First-principles data

| Formula | Space group | Case | measured | Theory | Remark | Result |
|---|---|---|---|---|---|---|
| AuCaO2 | C2/m | - | - | HSE06 | - | calculated least direct gap 2.40 eV; calculated band gap with spin-orbit coupling 2.19 eV |
| Cd4Ag7LiGe4S16 | P1 | - | - | r2SCANh | - | volume 22.8 Å³ per atom |
| MgHf2Ni9 | R-3m | - | - | r2SCAN | - | density 10.22 g/cm³; energy above competing phases 56 meV/atom; cohesive energy 5.01 eV/atom; states at Fermi level 0.63 per eV per atom |
| RbC4O3N2H4I | P2_1/c | - | - | r2SCAN | - | calculated band gap 3.20 eV |
| GaSiO3 | C2/c | - | - | DD-RSH-CAM with spin-orbit coupling | - | calculated band gap 5.23 eV |
| 27R-silicon carbide | - | (11-20)-oriented surface | SiC (phase not stated): mean surface energy 2.8 J/m² (ceramic) | r2SCAN+rVV10 | - | surface energy 3.29 J/m² |
| AlCoSi | F-43m | - | - | r2SCAN | - | density 4.67 g/cm³; energy above competing phases 106 meV/atom; cohesive energy 4.65 eV/atom; states at Fermi level 0.62 per eV per atom |
| Mo2PrNaO8 | I-4 | (110)-oriented surface | - | r2SCAN | - | surface energy 0.95 J/m² |
| Au2Ag2Pd | C2/m | - | - | r2SCAN | - | magnetic moment 0.00 μB per atom |
| Sr5Ge3 | I4/mcm | - | - | r2SCAN+rVV10 | - | magnetic moment 0.00 μB per atom |
| SbAsSe3 | Pnma | neutral missing Se atom (V_{Se}) | - | r2SCAN+rVV10 | - | change of the net moment by a vacancy 0.00 μB |
| Cu3Co3Te2O12 | I213 | - | - | r2SCAN+U | - | formation energy -1.13 eV per atom |
| Al3Pd5 | I4/mmm | - | - | r2SCAN | - | mean energy of a set of vacancies 0.58 eV |
| BiSbTe3 | R3m | interstitial Ni | - | the study of a defect (r2SCAN+rVV10, against HSE06's band edges) | - | defect's formation energy in mid-gap, under the growth that favours it 1.24 eV; interstitial's formation energy in mid-gap, from its element 0.74 eV |
| Sc2GeTe4 | C2/m | - | - | vdW-DF-cx | - | magnetic moment 0.00 μB per atom |
| Cu3Zr4 | I4/mmm | (001)-oriented surface | - | r2SCAN | on (001), next to Cu and Zr | barrier to splitting adsorbed H2O in r2SCAN 0.85 eV; barrier to splitting gaseous H2O in r2SCAN 0.44 eV; energy of H2O's fragments side by side in r2SCAN -1.25 eV; transition-state energy for splitting H2O in r2SCAN 0.439 eV |